DFT results

1. Ge2 Mg1 Sb2 (space group Cmcm, no. 63): r2SCAN+rVV10 ΔE_f 0.03 eV/atom
2. Li4CaZn2 (space group R-3m): DFT-r2SCAN ΔE_f -0.08 eV/atom